reaction Al(C2H5)2(Cp)* → Al(C2H5)2* + (Cp)* on Al-terminated Ni2Al3(10-11) by optB88-vdW//rev-vdW-DF2 (remark: the same calculation in rev-vdW-DF2 missed its lab check; an adsorbate's ring lies on the surface, and has nearly left its metal; the barrier may be too low, as DFT didn't follow the whole path) → activation barrier from the adsorbed reactant 0.33 eV
cobalt disilicide (CoSi$_2$) [Fm-3m, cubic], vacancy-Mo pair (Va$_{\mathrm{Co}}$–Mo$_{\mathrm{i}}$), in a hole beside the vacant site by r²SCAN (remark: not checked against measurements) → formation energy relative to that of off-center Mo on Co's site -0.32 eV, formation energy relative to that of Mo's most stable site (extreme Co-rich limit, where a native defect costs no energy) 1.22 eV, formation energy relative to that of Mo's most stable site (extreme Si-rich limit, where a native defect costs no energy) 0.28 eV, formation energy relative to that of Mo's most stable site (chemical potentials midway between their two extremes) 0.75 eV
gas-phase protolysis InCp + HBr → InBr + CpH by ωB97X-D3(BJ) → activation entropy at 298 K and 1 bar (from separated reactants, singlet path) -126.3 J/(mol K), zero-point contribution to the activation enthalpy (from separated reactants, singlet path) -3.6 kJ/mol
gallium nitride (GaN) [P6$_3$mc, hexagonal], H interstitial at a threading edge dislocation, Burgers vector 1/3⟨11-20⟩, line along [0001], glide plane (1-100), core structure: 8 ring, one defect per 10.4 Å of line by HSE06 on r2SCAN geometries (remark: the same calculation in r2SCAN missed its lab check in Si; the clean core has a lower form, which was corrected for; the core shifts or is rebuilt, so it depends on the defects' spacing) → binding energy to the dislocation (positive if they attract, Fermi level 0.65 eV above the valence band) 2.60 eV, binding energy to the dislocation (positive if they attract, Fermi level 2.84 eV above the valence band) 4.02 eV
AlAs [F-43m], Mg on Al's site at the As core of the 30° Shockley partial, Burgers vector 1/6⟨112⟩, line along ⟨110⟩, glide plane (111), core structure: glide set, with its core atoms paired along the line, one defect per 16.1 Å of line by r²SCAN → distance from Mg to its nearest atom (in the bulk, charge -1) 2.55 Å, Löwdin charge of Mg (in the bulk, charge -1) 1.44 e
H/InN(000-1), with the reaction site excluded from the H coverage, reaction C2H5* → C2H5(g) (desorption of a radical) at a surface N atom, H on three top atoms in four, a neighbouring N bears H, 1.30 nm² cell by HSE06-D3(BJ)//r2SCAN+rVV10 (remark: not checked against measurements) → desorption energy 3.84 eV
am-Ga$_2$O$_3$, Ga atom (bonded to 5 O; to 4 O without the defect; 3.74 Å from the defect) at interstitial H (charge -1; as H on metal; nearest metals Ga at 1.5 Å, Ga at 2.4 Å, Ga at 3.1 Å, Ga at 3.2 Å and Ga at 3.3 Å) by r²SCAN (remark: such values missed their lab check; a learned potential made the glass; usually not the lowest form at this charge) → quadrupole coupling C_Q of ⁷¹Ga 18.8 MHz, field-gradient asymmetry η 0.83
silicon (Si), Ga-B pair (GaSi–BSi), net spin 0 μB at charge 0 and 1 μB at charge -1 by HSE06 (remark: the spin is unsure) → mass-weighted displacement ΔQ between the charge states (0/-1) 4.04 amu^½ Å, largest displacement of an atom between the charge states (0/-1) 0.45 Å
Ru_3 on OH-covered monoclinic HfO$_2$(-111) (terminal OH: 2.3 nm⁻², bridging OH: 2.3 nm⁻²), lowest heaped or upright form by r2SCAN+rVV10 → shortest Ru-Ru distance within the cluster 2.22 Å, shortest distance to a surface O atom 2.14 Å, net Bader charge on the cluster 0.18 e, net Hirshfeld spin moment on the cluster 5.8 μB, adhesion energy against the free cluster frozen in this shape (positive if bound) 3.70 eV
In-Zn-O in the amorphous phase (In:Zn at. ratio 1:2), Zn atom (bonded to 4 O; 2.63 Å from the defect) at interstitial H (charge +1; as a hydroxyl; nearest metals Zn at 2.5 Å, Zn at 2.6 Å, Zn at 2.6 Å, Zn at 2.7 Å and Zn at 2.9 Å) by HSE06 on r2SCAN geometries (remark: such values missed their lab check; a learned potential made the glass) → quadrupole coupling C_Q of ⁶⁷Zn 22.9 MHz
rutile (titanium dioxide), vanadium substituting for Ti, charge -1, spin 1, about D2h symmetry, nucleus: Ti with 6 O at 1.89 to 2.00 Å, 2.92 Å from the atom with the most spin, mean of 2 alike by r2SCAN on HSE06 geometries (remark: hardly checked against measurements for such a metal; in a test radical the isotropic part was over 25% off the all-electron value) → isotropic ⁴⁷Ti hyperfine coupling a -1.29 MHz, axial ⁴⁷Ti hyperfine coupling b (A∥ = a + 2b) -0.02 MHz
parallel bilayer of GaSe-type InTe in AbbA BccB stacking, sites lettered from the bottom, anions in capitals by rev-vdW-DF2 (remark: not checked against measurements; sensitive to the choice of valence shells) → interlayer spacing between the facing atomic planes 3.224 Å
V adatom on a free-standing h-BN monolayer with a 21.8° 5-7 grain boundary with N-N bonds, where it lands from above, in a periodic sheet of 96 atoms by r2SCAN+rVV10 (remark: the cell has a second, opposite boundary) → highest filled level relative to the vacuum (on the atom's side) -3.17 eV, lowest empty level relative to the vacuum (on the atom's side) -2.13 eV
Ga-Zn-O in the amorphous phase (Ga:Zn at. ratio 1:1), O atom (bonded to 2 Ga and 2 Zn; 3.34 Å from the defect) at an O vacancy (charge 0; the missing O was bonded to 2 Ga and 1 Zn; nearest metals Zn at 1.5 Å, Ga at 1.6 Å, Ga at 2.5 Å, Zn at 3.0 Å and Ga at 3.3 Å) by r²SCAN (remark: not checked against measurements; a learned potential made the glass; with the core hole its sign may differ) → initial-state O 1s binding-energy shift (relative to its element's mean in the defect-free film) 0.43 eV, initial-state O 1s binding-energy shift (relative to the same atom without the defect) -0.48 eV
α-aluminum oxide, Sc substituting for Al (ScAl), charge -1, 1 unpaired electron, no free-carrier scattering, 1e20 defects/cm³, averaged over directions by r2SCAN + T-matrix and Boltzmann transport (remark: this method missed its lab check on dopants that give free carriers; the defect's scattering is probably a little low; leaves out scattering by the defect's spin or reorientation) → lattice thermal conductivity at 300 K (free paths limited by boundaries to 20 nm) 11.5 W/(m K), lattice thermal conductivity at 300 K (free paths limited by boundaries to 100 nm) 18.7 W/(m K), lattice thermal conductivity at 300 K (free paths limited by boundaries to 1000 nm) 27.8 W/(m K)
adsorbate-free Sc$_2$O$_3$(111) (bixbyite), ligand transfer O* + SO2Cl2 → O-SO2Cl* + Cl*, which hands Cl to a top Sc atom (originally bonded to 5 O), 1.67 nm² cell by rev-vdW-DF2//r2SCAN+rVV10 (remark: not checked against measurements; the ligand ends on another atom) → activation barrier (from the adsorbed state) 0.58 eV, transition-state energy (relative to the separated reactants) -0.16 eV, reverse barrier 2.63 eV, overall barrier (largest rise from any state to a later one) 0.58 eV
hcp Ru (11-24)[1-100] symmetric tilt grain boundary containing Mg, substituting for Ru 2.6 Å from the boundary plane, one solute atom per 0.65 nm² by r²SCAN (remark: this method missed its lab check) → segregation energy from a substitutional site in bulk Ru (negative if bound) 0.05 eV
amorphous Ga-Zn oxide (Ga:Zn = 2:1), Ga atom (neighbours O at 1.80, 1.81, 1.90 and 1.96 Å; nearest metal Zn at 2.89 Å; 4.81 Å from the defect) at an O vacancy (charge +1; the missing O was bonded to 2 Ga and 1 Zn; nearest metals Ga at 1.7 Å, Zn at 2.3 Å, Ga at 3.1 Å, Ga at 3.3 Å and Ga at 3.4 Å) by HSE06 on r2SCAN geometries (remark: not checked against measurements; a learned potential made the glass; it may ionize in a larger cell; this method's Ga and In couplings were 30 to 70% too small in two measured radicals; the isotropic part lacks core polarization; this form is never the stable one in HSE06) → isotropic ⁶⁹Ga hyperfine coupling 56.9 MHz, principal ⁶⁹Ga hyperfine value (smallest in size) 55.6 MHz, principal ⁶⁹Ga hyperfine value (middle in size) 55.9 MHz, principal ⁶⁹Ga hyperfine value (largest in size) 59.0 MHz
SiGe (F-43m) with V on 1.56% of the Ge sites (3.7×10²⁰ cm⁻³), ordered alloy, periodic array of neutral dopants, at the undoped r2SCAN lattice, no spin-orbit coupling by LAK on r2SCAN geometries (remark: not checked against measurements) → shift on doping of the lowest level into which the conduction band edge splits (majority spin) 0.025 eV, spectral weight of the lowest level into which the conduction band edge splits (majority spin) 77 %, shift on doping of the second-lowest level into which the conduction band edge splits (majority spin) 0.151 eV, spectral weight of the second-lowest level into which the conduction band edge splits (majority spin) 12 %
2H-MoS$_2$ (P63/mmc) substitutionally doped with nitrogen to 5.8×10²⁰ cm⁻³ (1.56% of the sulfur sites), bulk layered crystal, periodic array of neutral dopants, at the undoped r2SCAN+rVV10 lattice, no spin-orbit coupling by r2SCAN on r2SCAN+rVV10 geometries (remark: not checked against measurements) → number of free holes per dopant 1
isolated slab of 7 cation layers cleaved from bulk α-Al$_2$O$_3$ (corundum, R-3c) along the (0001) plane, indexed on a 4.8 × 4.8 × 13.0 Å cell, 2×2 cell, bare, doped with 2 Mg for Al and 1 O vacancy per 78 Å² cell, dopants in the second cation layer by LDA on r2SCAN+rVV10 geometries (remark: not checked against measurements) → solution energy (taking up rock-salt MgO and giving off corundum) 1.487 eV per Mg, change on doping in the vacuum-level step (face near the dopants minus far face) -0.10 eV
solid Cr(C20H30Si) (C20H30Si has SMILES Cc1c(C)c(C)[c-]([Si](C)(C)[c-]2c(C)c(C)c(C)c2C)c1C), molecular crystal, space group P-1, 4 formula units per primitive cell by rev-vdW-DF2 → mean Cr-C bond length 2.159 Å, shortest intermolecular C-H contact 2.63 Å, shortest intermolecular H-H contact 2.17 Å, shortest intermolecular Si-H contact 3.22 Å
zinc-blende GaAs [F-43m], C on As's site next to Ga on As's site, in its lowest form at each charge by HSE06 (remark: the spin is unsure) → change in formation energy at a hydrostatic volume change of -1.5% (charge 0) -125 meV, change in formation energy at a hydrostatic volume change of +1.5% (charge 0) 112 meV, change in formation energy at -2% biaxial strain in the (001) plane in the most favourable orientation (charge 0) -367 meV, change in formation energy at +2% biaxial strain in the (001) plane in the most favourable orientation (charge 0) 58 meV, change in formation energy at -1% strain under uniaxial stress along [110] in the most favourable orientation (charge 0) -93 meV, change in formation energy at +1% strain under uniaxial stress along [110] in the most favourable orientation (charge 0) 4 meV
TiO$_2$:La,P (rutile, 1 La_Ti + 1 P_Ti in 16 f.u.), lowest arrangement found, stress-free, space group P1, the ideal rutile cell's axes a ≤ b by LDA (remark: not checked against measurements; the rutile cell is partly reconstructed; the rutile cell can't hold a distortion that may lower it; undoped rutile TiO2 comes out much too soft; includes local shifts around the defects) → mean polar displacement of Ti along a 0.046 Å, mean polar displacement of Ti along b 0.063 Å, mean polar displacement of Ti along c 0.073 Å
ordered Hf$_{0.5}$Zr$_{0.5}$O$_2$ [Pc, monoclinic], Al substituting for Zr (AlZr), polar orthorhombic phase, Hf and Zr in alternate (001) planes, charge -1, C1 symmetry, atom: the defect's Al, with 6 O as neighbours by r²SCAN → single-atom (Einstein) wavenumber (stiffest axis, with all other atoms held) 371 cm-1, single-atom (Einstein) wavenumber (middle axis, with all other atoms held) 339 cm-1, single-atom (Einstein) wavenumber (softest axis, with all other atoms held) 328 cm-1, single-atom (Einstein) wavenumber (stiffest axis, with all other atoms held, 96-site cell, one k-point) 370 cm-1
cubic indium(III) oxide, O-Mo pair (O$_{\mathrm{i}}$–Mo$_{\mathrm{In}}$), charge 0, spin 1/2, on the In site with 6 O at a mean 2.19 Å, about C1 symmetry, nucleus: In with 6 O at 2.13 to 2.24 Å, 3.42 Å from the atom with the most spin by HSE06 (remark: the isotropic part lacks core polarization) → isotropic ¹¹⁵In hyperfine coupling a 176 MHz, axial ¹¹⁵In hyperfine coupling b (A∥ = a + 2b) 3.02 MHz
reaction MoH2Cp2* → MoH2(Cp)* + (Cp)* on Mo(110) precovered with 10.3 CO per nm², 1.75 nm² cell by harmonic transition-state theory on optB88-vdW//rev-vdW-DF2 (remark: the same calculation in rev-vdW-DF2 missed its lab check on clean surfaces' barriers; the saddle has no imaginary mode on a rigid slab; any barrier to entering the layer is left out; may be too fast, as any rise to the separated fragments isn't counted) → log10 of the reaction probability per collision from the gas (300 °C, if the layer doesn't block it) 0.0
first intermediate of Si–O bond scission in SiF$_3$-OSi(OH)$_3$ (SiO$_2$ cluster model) by HF in water, 6 further explicit waters, etchant at 1 mol/L, associative path; at this point: adduct by ωB97M-V/SMD//B3LYP-D4 → Si-O Wiberg bond order (bond to the leaving group) 0.69, intrinsic atomic orbital charge on the central Si 2.05 e, intrinsic atomic orbital charge on the leaving O -1.03 e
rhombohedral LaAlO3 [R-3c], vacancy of O, net spin 0 μB at charge +2 and 1 μB at charge +1 by r2SCAN + one-dimensional multiphonon theory with HSE06 coupling (remark: from an extrapolated curve; other routes probably dominate; such values missed their lab check badly, and real capture can be far faster) → direct multiphonon capture cross-section at 300 K (electron capture at charge +2) 2.2e-14 cm²
cubic boron phosphide, Bi substituting for P (BiP) by DD-RSH-CAM (remark: this charge state isn't settled) → distance from the Bi atom to its nearest neighbour, B (charge +1) 2.19 Å, displacement of the Bi atom from the lattice site (charge +1) 0.03 Å, distance from the Bi atom to its nearest neighbour, B (charge 0) 2.18 Å, displacement of the Bi atom from the lattice site (charge 0) 0.02 Å
aqueous Si–Si bond cleavage in Si(OH)$_3$-SiH$_3$ (a cluster model of silicon) by H2O with the assistance of H$_3$PO$_4$, 3 further explicit waters, etchant at 1 mol/L, associative path by ωB97M-V/SMD//B3LYP-D4 (remark: this method missed its lab check) → Gibbs energy of the intermediate relative to the separated reactants (adduct, 25 °C) 66.0 kJ/mol
sphalerite (zinc sulphide), H-Al pair (H$_{\mathrm{i}}$–Al$_{\mathrm{Zn}}$), charge 0, C3v symmetry, local vibrational mode: the 4th highest of 5, in a phonon gap by r²SCAN (remark: its lab check passed, but had no case like this) → isotope shift of the harmonic wavenumber (³⁴S in place of ³²S at an S 2.58 Å from the defect's Al) -1.8 cm-1